Computed values

Formula & System & Functional & Remark & Result \\
\hline
phosphosilicate glass with one P to eight Si (modelled as Si32P4O74) & reaction Si-O + HF → Si-F + H-O of one molecule with one Si-O bond, at one 1.63 Å bond picked for a low transition state, with the attacked Si bonded to 4 O, and the leaving O to 2 Si at an angle of 127° to the bond, with the molecule beside it, before it reacts & r2SCAN+rVV10 & the glass is a bond-switching model & distance between the attacked Si and the leaving O 1.65 Å; separation between the Si under attack and the incoming molecule's F 3.46 Å; separation of the migrating hydrogen from the molecule-derived fluorine 0.95 Å; separation between the departing oxygen and the hydrogen being transferred 1.75 Å \\
SiO$_2$ (amorphous, Si:OH = 6:1, model formula Si$_{36}$O$_{75}$H$_6$) & reaction Si-O + HF → Si-F + H-O of one molecule with one Si-O bond, initial state with the molecule next to one 1.61 Å bond chosen for a low-lying TS, where the attacked Si has 4 O neighbors and the leaving O has 2 Si, at 130° to that bond & r2SCAN+rVV10 & the glass is a bond-switching model & distance between the attacked Si and the leaving O 1.61 Å; separation between the Si under attack and the incoming molecule's F 3.65 Å; separation of the migrating hydrogen from the molecule-derived fluorine 0.95 Å; separation between the departing oxygen and the hydrogen being transferred 3.24 Å \\
Si$_2$N$_2$O with an amorphous structure & reaction Si-O + HCl → Si-Cl + H-O of one molecule with one Si-O bond, once the molecule has reacted with one 1.63 Å bond chosen for a low TS, where the attacked Si had bonds to 3 O and 1 N, and the leaving O to 2 Si with a bond angle of 122° & r2SCAN+rVV10 & a learned potential made the glass; the attacked bond doesn't fully break & distance between the attacked Si and the leaving O 1.93 Å; separation between the Si under attack and the incoming molecule's Cl 2.11 Å; separation of the migrating hydrogen from the molecule-derived chlorine 2.50 Å; separation between the departing oxygen and the hydrogen being transferred 0.99 Å \\
amorphous porous organosilicate (SiCOH) with a 2:3 molar ratio of methyl groups to silicon (Si$_{27}$C$_{18}$O$_{45}$H$_{54}$ structural model) & reaction Si-O + H2 → Si-H + H-O of one molecule with one Si-O bond, at one 1.64 Å bond picked for a low transition state and for a low product, with the attacked Si bonded to 3 O and 1 C, and the leaving O to 2 Si at an angle of 128° to the bond, with the molecule beside it, before it reacts & r2SCAN+rVV10 & the glass is a bond-switching model & distance between the attacked Si and the leaving O 1.65 Å; distance of the molecule's attacking hydrogen atom from the attacked silicon atom 3.55 Å; distance between the molecule's attacking and transferred hydrogen atoms 0.74 Å; separation between the departing oxygen and the hydrogen being transferred 2.38 Å \\
bond-switch-generated a-SiO$_2$ of normal density & reaction Si-O + H2O → Si-OH + H-O of one molecule with one Si-O bond, reactant geometry with the molecule by one typical bond, r(Si–O) = 1.6 Å, θ(Si–O–Si) = 156°, CN(attacked Si) = 4 O, CN(leaving O) = 2 Si & r2SCAN+rVV10 & the glass is a bond-switching model & distance between the attacked Si and the leaving O 1.60 Å; separation between the Si under attack and the incoming molecule's O 3.51 Å; separation of the migrating hydrogen from the molecule-derived oxygen 0.97 Å; separation between the departing oxygen and the hydrogen being transferred 3.84 Å \\
Hf$_2$Si$_2$O$_5$N$_2$ with an amorphous structure & reaction Si-O + H2O → Si-OH + H-O of one molecule with one Si-O bond, at one 1.64 Å bond picked for a low transition state, with the attacked Si bonded to 3 O and 1 N, and the leaving O to 1 Si and 2 Hf at angles of 90° and 138° to the bond, in the product & r2SCAN+rVV10 & a learned potential made the glass; other bonds change too; the attacked bond doesn't fully break & distance between the attacked Si and the leaving O 1.77 Å; separation between the Si under attack and the incoming molecule's O 1.85 Å; separation of the migrating hydrogen from the molecule-derived oxygen 2.17 Å; separation between the departing oxygen and the hydrogen being transferred 0.98 Å \\
amorphous SiOC (9 at.% C, no H, modeled as Si$_{42}$C$_{10}$O$_{64}$) & reaction Si-O + H2 → Si-H + H-O of one molecule with one Si-O bond, single typical site, bond length 1.61 Å, target Si coordination: 4 O, leaving O coordination: 2 Si, bond angle at O: 129°, evaluated for the reaction product & r2SCAN+rVV10 & the glass is a bond-switching model; the attacked bond doesn't fully break & distance between the attacked Si and the leaving O 2.02 Å; distance of the molecule's attacking hydrogen atom from the attacked silicon atom 1.47 Å; distance between the molecule's attacking and transferred hydrogen atoms 3.12 Å; separation between the departing oxygen and the hydrogen being transferred 0.99 Å \\
organosilicate glass (SiCOH) with one methyl group to each Si (modelled as Si22C22O33H66) & reaction Si-O + HCl → Si-Cl + H-O of one molecule with one Si-O bond, at one 1.63 Å bond picked as typical, with the attacked Si bonded to 3 O and 1 C, and the leaving O to 2 Si at an angle of 145° to the bond, at the transition state & r2SCAN+rVV10 & the glass is a bond-switching model & distance between the attacked Si and the leaving O 2.02 Å; separation between the Si under attack and the incoming molecule's Cl 2.41 Å; separation of the migrating hydrogen from the molecule-derived chlorine 1.93 Å; separation between the departing oxygen and the hydrogen being transferred 1.00 Å \\
amorphous SiOCN with 11% H (modelled as Si40O40N18C10H14) & reaction Si-O + HF → Si-F + H-O of one molecule with one Si-O bond, at one 1.64 Å bond picked for a low product, with the attacked Si bonded to 3 O and 1 C, and the leaving O to 2 Si at an angle of 144° to the bond, with the molecule beside it, before it reacts & r2SCAN+rVV10 & the glass is a bond-switching model & distance between the attacked Si and the leaving O 1.69 Å; separation between the Si under attack and the incoming molecule's F 2.91 Å; separation of the migrating hydrogen from the molecule-derived fluorine 0.99 Å; separation between the departing oxygen and the hydrogen being transferred 1.41 Å \\
MgSiO$_3$ with an amorphous structure & reaction Si-O + H2O → Si-OH + H-O of one molecule with one Si-O bond, at one 1.6 Å bond picked for a low transition state, with the attacked Si bonded to 4 O, and the leaving O to 1 Si and 3 Mg at angles of 116°, 118° and 139° to the bond, in the product & r2SCAN+rVV10 & a learned potential made the glass; other bonds change too; the attacked bond doesn't fully break & distance between the attacked Si and the leaving O 1.68 Å; separation between the Si under attack and the incoming molecule's O 1.89 Å; separation of the migrating hydrogen from the molecule-derived oxygen 2.54 Å; separation between the departing oxygen and the hydrogen being transferred 1.06 Å \\
organosilicate glass (SiCOH) with CH2 as a quarter of its bridges (modelled as Si32C16O48H32) & reaction Si-O + H2O → Si-OH + H-O of one molecule with one Si-O bond, at one 1.63 Å bond picked for a low transition state, with the attacked Si bonded to 3 O and 1 C, and the leaving O to 2 Si at an angle of 138° to the bond, at the transition state & r2SCAN+rVV10 & the glass is a bond-switching model; the highest of 2 saddles & distance between the attacked Si and the leaving O 2.26 Å; separation between the Si under attack and the incoming molecule's O 1.71 Å; separation of the migrating hydrogen from the molecule-derived oxygen 1.78 Å; separation between the departing oxygen and the hydrogen being transferred 0.98 Å \\